First-principles data

r2SCAN meta-GGA predicts that tetragonal ScNi₂Cu [I4/mmm, #139] has a DOS(EF) of 0.33 per eV per atom.

r2SCAN meta-GGA predicts that cubic SrCu₄Ag [F4̄3m, #216] has a DOS(EF) of 0.53 per eV per atom.

r2SCAN+rVV10 predicts that orthorhombic Rb₄Pt₂AsP [Amm2, #38] has a DOS(EF) of 0.19 per eV per atom.

r2SCAN meta-GGA predicts that orthorhombic Ca₂Au₉Zn₂Sn [C222, #21] has a DOS(EF) of 0.38 per eV per atom.

r2SCAN meta-GGA predicts that monoclinic BaAuZn [C2/m, #12] has a DOS(EF) of 0.58 per eV per atom.

r2SCAN meta-GGA predicts that rhombohedral Mg₂Au₄GaSn [R3̄m, #166] has a DOS(EF) of 0.26 per eV per atom.

r2SCAN+rVV10 gives AsTe2 [P-3m1] a DOS(EF) of 0.58 per eV per atom.

r2SCAN meta-GGA gives HfNbO4 [P21/c] a DOS(EF) of 0.12 per eV per atom.

r2SCAN meta-GGA gives orthorhombic NbPSe [Immm, #71] a DOS(EF) of 0.35 per eV per atom.

r2SCAN meta-GGA gives Er7Au2Te2 [C2/m] a DOS(EF) of 0.55 per eV per atom.

r2SCAN meta-GGA predicts that tetragonal SrPdPtSi₂ [I4̄m2, #119] has a DOS(EF) of 0.51 per eV per atom.

r2SCAN meta-GGA predicts that hexagonal NbNi₆Cu [P6̄m2, #187] has a DOS(EF) of 0.64 per eV per atom.

r2SCAN meta-GGA predicts that tetragonal La₂RhIr₃Sn₄ [P4̄m2, #115] has a DOS(EF) of 0.56 per eV per atom.

r2SCAN meta-GGA predicts that monoclinic Mg₇Ag₃ [C2/m, #12] has a DOS(EF) of 0.26 per eV per atom.

r2SCAN meta-GGA predicts that tetragonal Sr₂NiPdN [P4/mmm, #123] has a DOS(EF) of 0.37 per eV per atom.

r2SCAN meta-GGA gives Hf6VIr5 [Cmmm] a DOS(EF) of 0.58 per eV per atom.

r2SCAN+rVV10 gives orthorhombic AuSbSe [Pmn2₁, #31] a DOS(EF) of 0.19 per eV per atom.

r2SCAN meta-GGA predicts that CaPdSi3 [I4mm] has a DOS(EF) of 0.29 per eV per atom.

r2SCAN meta-GGA gives cubic LaFeGa₃ [Pm3̄m, #221] a DOS(EF) of 0.33 per eV per atom.

r2SCAN meta-GGA predicts that tetragonal Ca₃GaSn₁₂ [P4/mmm, #123] has a DOS(EF) of 0.38 per eV per atom.

r2SCAN meta-GGA predicts that orthorhombic MgIn₄Ga [Pmmm, #47] has a DOS(EF) of 0.38 per eV per atom.

r2SCAN meta-GGA gives rhombohedral Fe₆IrGe [R3̄m, #166] a DOS(EF) of 0.63 per eV per atom.

r2SCAN meta-GGA predicts that tetragonal Sr₄CaMn₂O₆S₂ [P4̄m2, #115] has a DOS(EF) of 0.12 per eV per atom.

r2SCAN meta-GGA gives Pd2PtZn9 [P-1] a DOS(EF) of 0.21 per eV per atom.

r2SCAN meta-GGA gives tetragonal MgVNi₆ [P4/mmm, #123] a DOS(EF) of 0.60 per eV per atom.

r2SCAN meta-GGA predicts that TaNb3W4 [Pmmm] has a DOS(EF) of 0.69 per eV per atom.

r2SCAN meta-GGA gives orthorhombic Y₄ZnGa₃ [Pmm2, #25] a DOS(EF) of 0.67 per eV per atom.

r2SCAN meta-GGA predicts that orthorhombic YGa₄Al [Pmma, #51] has a DOS(EF) of 0.33 per eV per atom.

r2SCAN meta-GGA gives hexagonal Hf₂Be₁₇ [P6₃/mmc, #194] a DOS(EF) of 0.13 per eV per atom.

r2SCAN+rVV10 gives trigonal BiPt₂Te₃ [P3̄m1, #164] a DOS(EF) of 0.40 per eV per atom.

r2SCAN meta-GGA predicts that orthorhombic Mg₅Pt₆Ga [Immm, #71] has a DOS(EF) of 0.19 per eV per atom.

r2SCAN meta-GGA gives Hf2PdZn3 [Fmmm] a DOS(EF) of 0.73 per eV per atom.